{"compound": "AlN", "system": "substitutional Zn on the Al site (Zn_Al), charge state -1", "method": "DFT (r2SCAN)", "distance of the zinc atom from its nominal lattice position [Å]": 0.02}
{"compound": "3C-SiC", "system": "substitutional Zn on the Si site (Zn_Si), charge state -2", "method": "DFT (r2SCAN)", "distance of the zinc atom from its nominal lattice position [Å]": 0.00}